At the PBEsol on HSE06 geometries level, Ga on Al's site next to S on N's site in wurtzite AlN (P63mc) (charge 0, spin 1/2, about Cs symmetry, nucleus: Al with 4 N at 1.86 to 1.91 Å, 3.31 Å from the atom with the most spin) shows an aluminum-27 nuclear quadrupole coupling eQV_zz/h of -2.69 MHz and an atomic spin population (Voronoi partitioning) of 0.013 electrons.
At the hybrid DFT (HSE06) level, an Al vacancy next to H at an interstitial site in θ-Al$_{2}$O$_{3}$ (charge +1, spin 3/2, on the Al site with 4 O at a mean 1.77 Å, about Cs symmetry, nucleus: Al with 4 O at 1.75 to 1.80 Å, 3.38 Å from the atom with the most spin, mean of 2 alike) shows an aluminum-27 nuclear quadrupole coupling eQV_zz/h of -8.57 MHz, an EFG asymmetry parameter η of 0.40, an atomic spin population (Voronoi partitioning) of -0.003 electrons, a s-orbital spin population in the atom's PAW sphere of -0.002 electrons, an integrated p spin density inside the atomic PAW sphere of -0.003 electrons and a d-orbital spin population in the atom's PAW sphere of 0.001 electrons.